Calculated properties

| Crystal | System | Theory | Remark | Result |
|---|---|---|---|---|
| Mo(N(CH3)2)4 adsorbed on Mo(110) precovered with 11.4 Si per nm² | 1.75 nm² cell | RPBE//rev-vdW-DF2 | the same calculation in rev-vdW-DF2 missed its lab check on clean surfaces; includes a transfer of charge that depends on the cell, and is probably overstated | chemisorption or physisorption energy (negative if bound) -0.27 eV |
| CF₂ adsorbed on H-terminated Si(100)-(2×1) with one H per dimer atom | coverage 0.85 per nm², intact | RPBE-D3//r2SCAN+rVV10 | not checked against measurements; at best metastable, as a reacted form is lower in r2SCAN+rVV10 | E_slab+ads − E_slab − E_ads,free -0.09 eV |
| BMe3 adsorbed on β-Si3N4(0001) with 6.0 NH2 and 6.0 NH per nm² | coverage 0.67 per nm², intact | HSE06-D3//r2SCAN+rVV10 | not checked against measurements | E_slab+ads − E_slab − E_ads,free -0.96 eV |
| SiH3(NMe2) adsorbed on hydroxylated hexagonal La2O3(0001), with 10.0 OH per nm² | coverage 0.83 per nm², intact | rev-vdW-DF2//r2SCAN+rVV10 | not checked against measurements; one of several forms of this termination; the surface is metastable, as it has a lower form | E_slab+ads − E_slab − E_ads,free -0.76 eV |
| H2S adsorbed on Si0.5Ge0.5(100), with OH on each dimer's Si and H on its Ge, on alternate sides of the row | coverage 0.82 per nm², intact | HSE06-D3//r2SCAN+rVV10 | not checked against measurements; one random arrangement of the alloy | E_slab+ads − E_slab − E_ads,free -0.49 eV |
| SnCl₂-adsorbed hydroxylated α-Al₂O₃ (0001) surface, 15.3 bridging OH groups/nm² | coverage 0.73 per nm², intact | rev-vdW-DF2//r2SCAN+rVV10 | not checked against measurements | E_slab+ads − E_slab − E_ads,free -1.81 eV |
| HI on Ru(0001) with 7.9 preadsorbed Cl atoms per nm² | 1.02 nm² cell | RPBE//rev-vdW-DF2 | the same calculation in rev-vdW-DF2 missed its lab check on clean surfaces; an adsorbed state may be short-lived | chemisorption or physisorption energy (negative if bound) 0.10 eV |
| hexafluorobutadiene adsorbed on α-cristobalite SiO2(101) with 4.9 Si-CH3 per nm² | coverage 0.61 per nm², intact | HSE06-D3//r2SCAN+rVV10 | not checked against measurements; at best metastable, as a reacted form is lower in r2SCAN+rVV10 | E_slab+ads − E_slab − E_ads,free -0.28 eV |